Computed values

Formula & System & Functional & Remark & Result \\
\hline
a-In–Ga–Zn–O with cation ratio In:Ga:Zn = 1:3:2 & O atom (bonded to 2 Ga and 1 Zn; 3.10 Å from the defect) at an O vacancy with one H 3.9 Å away (charge -1; as H on metal; the missing O was bonded to 2 Ga and 1 Zn; the metals nearest to the vacant site are Zn at 1.2 Å, Ga at 1.8 Å, Ga at 2.2 Å, Zn at 3.1 Å and Zn at 3.6 Å) & HSE06 on r²SCAN geometries & such values missed their lab check; a learned potential made the glass; metals trap two of the electrons, and in HSE06 such forms are almost never as stable as charge +1; includes a lasting rearrangement of the glass & oxygen-17 quadrupolar coupling C_Q 4.25 MHz \\
H loss from adsorbed AlH(CH$_3$)$_2$ to give Al(CH$_3$)$_2$* and H* on the Al/Ni termination of NiAl(110) in the presence of preadsorbed Ni (22.4 atoms nm⁻²) & surface cell area 0.94 nm² & r²SCAN+rVV10//rev-vdW-DF2 & the same calculation in rev-vdW-DF2 missed its lab check on clean surfaces' barriers; the surface itself rearranges; may include the slab's own magnetism; the program warned about an electronic state; the layer rearranges into a higher form than its reference, and a lower one may exist; an adsorbed state may be short-lived; it may split as it lands & transition-state energy relative to the adsorbed reactant 0.08 eV \\